compound & symmetry & system & method & remark & result \\
\hline
B31 NiSi & - & - & DFT-PBEsol & not checked against measurements & ballistic-limit conductance per cross-sectional area, current crossing the (111) plane 0.612 ×10¹⁵ S/m²; direction-averaged specific Sharvin conductance 0.596 ×10¹⁵ S/m² \\
Cu3Ti-type Cu₃Sn & - & axes labelled so that a is shorter than b & DFT-PBEsol & not checked against measurements & ballistic-limit conductance per cross-sectional area, current crossing the (111) plane 0.787 ×10¹⁵ S/m²; direction-averaged specific Sharvin conductance 0.781 ×10¹⁵ S/m² \\
Ca₇Tl₃N₂ & Cmmm, #65 & r²SCAN geometry, c < a < b setting & DFT-r2SCAN & - & ballistic-limit conductance per cross-sectional area, current crossing the (111) plane 0.398 ×10¹⁵ S/m² \\
CsCl-type RhIn & - & r2SCAN lattice parameters and atomic positions & DFT-PBEsol & the lattice has imaginary phonons at 295 K in one or more functionals & ballistic-limit conductance per cross-sectional area, current crossing the (001) plane 0.605 ×10¹⁵ S/m²; ballistic-limit conductance per cross-sectional area, current crossing the (110) plane 0.559 ×10¹⁵ S/m²; ballistic-limit conductance per cross-sectional area, current crossing the (111) plane 0.576 ×10¹⁵ S/m² \\
Pd₇P₃ & R3̄, #148 & r2SCAN lattice parameters and atomic positions & DFT-HSE06 & - & ballistic-limit conductance per cross-sectional area, current crossing the (0001) plane 0.365 ×10¹⁵ S/m²; ballistic-limit conductance per cross-sectional area, current crossing the (101̄0) plane 0.322 ×10¹⁵ S/m²; ballistic-limit conductance per cross-sectional area, current crossing the (112̄0) plane 0.320 ×10¹⁵ S/m²; ballistic-limit conductance per cross-sectional area, current crossing the (101̄1) plane 0.353 ×10¹⁵ S/m² \\
MgZn2-type YRe₂ & - & r2SCAN lattice parameters and atomic positions & r2SCAN + spin-orbit coupling & - & ballistic-limit conductance per cross-sectional area, current crossing the (0001) plane 0.503 ×10¹⁵ S/m²; ballistic-limit conductance per cross-sectional area, current crossing the (101̄0) plane 0.454 ×10¹⁵ S/m²; ballistic-limit conductance per cross-sectional area, current crossing the (112̄0) plane 0.467 ×10¹⁵ S/m²; ballistic-limit conductance per cross-sectional area, current crossing the (101̄1) plane 0.501 ×10¹⁵ S/m² \\
SnNb₃S₆ & P6₃22, #182 & r2SCAN lattice parameters and atomic positions & r2SCAN + spin-orbit coupling & - & ballistic-limit conductance per cross-sectional area, current crossing the (0001) plane 0.0512 ×10¹⁵ S/m²; ballistic-limit conductance per cross-sectional area, current crossing the (101̄0) plane 0.251 ×10¹⁵ S/m²; ballistic-limit conductance per cross-sectional area, current crossing the (112̄0) plane 0.251 ×10¹⁵ S/m²; ballistic-limit conductance per cross-sectional area, current crossing the (101̄1) plane 0.238 ×10¹⁵ S/m² \\
CaPtSi & P2₁3, #198 & r2SCAN lattice parameters and atomic positions & DFT-HSE06 & - & ballistic-limit conductance per cross-sectional area, current crossing the (001) plane 0.186 ×10¹⁵ S/m²; ballistic-limit conductance per cross-sectional area, current crossing the (110) plane 0.200 ×10¹⁵ S/m²; ballistic-limit conductance per cross-sectional area, current crossing the (111) plane 0.209 ×10¹⁵ S/m² \\